Compound, Space group, Case, Method, Result
HfZr2N3, P2_1/m, -, TPSS, electronic DOS in a window of about ±0.4 eV centered on the Fermi energy 0.315 states/eV per atom
Ti2V3C4, C2/m, "(001) facet, 12.7 Å thick film", PBEsol, surface energy σ 2.48 J m-2
NbV2Mo, P4/mmm, -, PBEsol, electronic DOS in a window of about ±0.4 eV centered on the Fermi energy 1.244 states/eV per atom
Zr8C5N, Immm, -, PBEsol, formation energy -1.00 eV/atom
Al4CO4, Cmc2_1, "Co at the Al position (site 3 of 3), on 1 of 16 sublattice sites", HSE06, calculated widest band gap in the vicinity of the Fermi level 2.615 eV; calculated E_LUMO − E_HOMO 2.615 eV; net spin magnetic moment per cell 4 Bohr magnetons; maximum local spin moment 2.864 Bohr magnetons
1T-ZrTe2, P-3m1, "Re at the Zr position, on 1 of 9 sublattice sites", rVV10, substitutional energy 3.88 eV
V2FeGa, Ama2, -, BEEF-vdW, calculated band gap Eg 0.00 eV
Hg2Zn8S2Te3Se5, C2, -, r2SCAN, directionally averaged hole effective mass (harmonic mean) 0.264 m0; optical transition energy (median) 5.132 eV; ΔH_mix relative to HgZn4SSe4 (I-4m2) and HgZn4STe4 (I-4m2) 13.25 meV per atom
Pd5Ag7Sn3Sb, Pm, "Zn at the Ag position (site 6 of 7), on 1 of 14 sublattice sites", r2SCAN, electronic DOS in a window of about ±0.4 eV centered on the Fermi energy 0.361 states/eV per atom
Sc2CoRh3Sn2, Fmmm, -, MACE-MPA-0 (machine-learned potential), Hill-averaged shear modulus GH 51.26 GPa; Young's modulus (Voigt–Reuss–Hill average) 136.8 GPa; maximum phonon frequency at Γ (simulation cell) 222.1 cm^-1; ΔH_mix relative to ScCo2Sn (P4/mmm) and ScRh2Sn (P4/mmm) 13.13 meV per atom; ν_VRH 0.335; longitudinal sound velocity vl (polycrystalline) 4.835 km/s
IrCo9, P-6m2, -, LDA, electronic DOS in a window of about ±0.4 eV centered on the Fermi energy 1.170 states/eV per atom; spin polarization near the Fermi level -21.29 %; maximum local spin moment 1.611 Bohr magnetons
B2 PdCu, -, "Ti at the Pd position, on 1 of 16 sublattice sites", optPBE-vdW, electronic DOS in a window of about ±0.4 eV centered on the Fermi energy 0.535 states/eV per atom